Simulation summary

tetragonal ZnSc2GeN4 (No. 121) by N12 => bulk modulus 156 GPa
hexagonal Mg6AgGa2 (No. 189) by SevenNet-l3i5 (machine-learned potential) => bulk modulus 46 GPa
AuCu3-type UPb3 (Pm-3m) by DFT (r2SCAN) (remark: not the ground state; doubtful: the cell isn't fully relaxed) => bulk modulus 78 GPa
rhombohedral TlSbF6 (No. 166), R-3m symmetry prior to optimization by DFT (r2SCAN) => bulk modulus 24 GPa
tetragonal Nb8Al (No. 139) by PET-OMAD-S (machine-learned potential) => bulk modulus 146 GPa
tetragonal YHf2N3 (No. 139) by PET-OMAD-S (machine-learned potential) => bulk modulus 229 GPa
monoclinic K2Te5 (No. 12) by DFT (PBEsol) => bulk modulus 21 GPa
hexagonal YNiIn (No. 194) by PET-OMat-S (machine-learned potential) => bulk modulus 75 GPa
orthorhombic MgTiCdGa (No. 47) by PET-OMat-S (machine-learned potential) => bulk modulus 77 GPa
tetragonal MnNi6In (No. 123) by SevenNet-l3i5 (machine-learned potential) => bulk modulus 154 GPa
Mo3VS8 (Cmcm) by rVV10 => bulk modulus 57 GPa
orthorhombic CdSnAsP (No. 40), C2 configuration, 58% heteroatomic pairs by PET-OMat-S (machine-learned potential) => bulk modulus 49 GPa